Q: What does RPBE give for the (301) surface plane of FeIr8 [I4/mmm, no. 139]?
A: The RPBE-calculated hydrogen adsorption energy ΔE_H* is -0.415 eV.

Task: estimate the r²SCAN+U with independent particles and HSE06's gap, at 589 nm result for MnAlSiO5 [Pnnm, no. 58] (gap: HSE06, wavelength: 589, thickness: 500).
Answer: index of refraction at λ = 589 nm (if hν is below the direct bandgap) 1.77 and birefringence Δn at 589 nm for a photon energy below the direct gap 0.128

Task: estimate the DFT (r2SCAN) result for the (0001) surface plane of Y7In8GeTe16 [R-3m, no. 166].
Answer: E_surf 0.1 J m⁻²

Q: What does r²SCAN+U+rVV10 give for the (010) surface plane of α-CuV2O6 [P-1, no. 2]?
A: The E_surf is 1.0 J m⁻².

Task: estimate the HSE06, on the structure from r²SCAN+U, of the electrons alone, at long wavelengths result for MnFeSiO4 [Pnma, no. 62].
Answer: refractive index 1.817 and birefringence 0.041
Experimentally, it has a refractive index of 1.8 (olivine, at 589 nm, least principal value).

Task: estimate the r²SCAN+D4 result for Bi3Sb [R3m, no. 160].
Answer: shear elastic modulus 17 GPa and elastic modulus 45 GPa

Q: What does DFT (r2SCAN) give for the (111) surface of Hf2Be2Tl [P4/mbm]?
A: The E_surf is 2.1 J m⁻².

Task: estimate the DFT (r2SCAN) result for Ag4Zn3Al2 [P-1, no. 2].
Answer: ρ 8.02 g cm⁻³, energy relative to competing phases 12 meV/atom, E_coh 2.60 eV atom⁻¹ and total DOS at the Fermi energy 0.21 per eV per atom

Task: estimate the DFT (r2SCAN) result for the (10-10) surface plane of Ti4SiN2 [P63/mmc, no. 194].
Answer: vacuum work function 3.8 eV

Q: What does r²SCAN+rVV10 give for α-Mg3Sb2?
A: The net magnetic moment μ is 0.0 μB per atom.

Task: estimate the r²SCANh result for CuPt2S4 [P2/m, no. 10].
Answer: theoretical E_g^dir 1.32 eV, theoretical E_g^SOC 0.88 eV, ρ 7.74 g cm⁻³ and energy relative to competing phases -8 meV/atom

Q: What does the Bethe-Salpeter equation (on r²SCAN's bands) give for Cd2Si(P2O7)2 [C2/c, no. 15] (gap: HSE06)?
A: The E_b^BSE (lowest singlet exciton) is 0.997 eV, the energy difference ΔE between the first non-dark singlet state and the lowest singlet state is 52 meV and the energy of the lowest singlet exciton relative to the lowest triplet is 313.5 meV.

Task: estimate the DFT (r2SCAN) result for TaMo [Pm-3m, no. 221].
Answer: E_f -0.2 eV atom⁻¹

Task: estimate the DFT (r2SCAN) result for K2ZnGeO4 [Pca21, no. 29].
Answer: E_f -1.9 eV atom⁻¹

Q: What does DFT (r2SCAN) give for Ru15PtB24 [P3m1, no. 156]?
A: The net magnetic moment μ is 0.0 μB per atom.

Q: What does DFT (r2SCAN) give for PbZr3O7 [P21/m, no. 11]?
A: The net magnetic moment μ is 0.0 μB per atom.

Task: estimate the DFT (r2SCAN) result for BaCa(O2)2 [P-1, no. 2] (remark: without LO-TO splitting).
Answer: top zone-centre optical mode 919 cm-1

Q: What does DFT (r2SCAN) give for MgPt5Sb [P4/mmm, no. 123]?
A: The net magnetic moment μ is 0.0 μB per atom.

Q: What does QSGW give for wurtsalt ZnZrN2?
A: The minimum vertical gap E_g,dir in qsGW is 4.41 eV.

Q: What does DFT (r2SCAN) give for ZrCuSiAs-type LaMnAsO?
A: The atomic volume is 19 A^3/atom.

Task: estimate the RPBE result for the (111) surface plane of Au.
Answer: vacuum work function 5.0 eV
As measured, it has a work function of 5.3 eV (single crystal, (111) face).

Q: What does DFT (r2SCAN) give for Zr2TiN2 [Immm, no. 71]?
A: The compression modulus is 195 GPa.

Q: What does hybrid DFT (HSE06) give for wurtz-stannite Ag2CdGeS4?
A: The atomic volume is 23 A^3/atom.

Task: estimate the DFT (r2SCAN) result for ThRh2In2 [P4/nmm, no. 129].
Answer: atomic volume 21 A^3/atom

Q: What does hybrid DFT (HSE06) give for CaAs2P [P-1, no. 2]?
A: The theoretical electronic band gap is 0.3 eV.

Task: estimate the DFT (r2SCAN) result for KBiSe2 [R-3m, no. 166].
Answer: minimum swap energy ΔE_swap over pairs of unlike atoms 1.12 eV

Q: What does PBEsol+U give for LiMg6CrO8 [Fm-3m]?
A: The pressure coefficient of the mean refractive index is -1.32 10⁻³ per GPa, the highest photoelastic stress coefficient is 3.10 per TPa, the highest AO figure of merit for longitudinal acoustic waves is 0.59 10⁻¹⁵ s³/kg and the highest value of the Brillouin figure n⁷p²/(ρv) is 0.8 10⁻⁹ m² s/kg.

Q: What does r²SCAN+rVV10 give for rosiaite-type CaSb2O6?
A: The theoretical E_g^dir is 3.99 eV.

Q: What does revTPSS give for Ti2Ni3Cu3 [Pmm2, no. 25]?
A: The E_f is -0.3 eV atom⁻¹.

Task: estimate the DFT (r2SCAN) result for the (017) surface of Pr3Ni4Ge4 [Immm].
Answer: CH3 adsorption energy (r2SCAN) -0.09 eV

Q: What does r²SCANh give for BaMg28CdZn2O32 [I4/mmm]?
A: The E_f is -2.7 eV atom⁻¹.

Q: What does r²SCAN+rVV10 give for the (301) surface of NiBi3 [Im-3] (no spin)?
A: The E_surf is 0.7 J m⁻².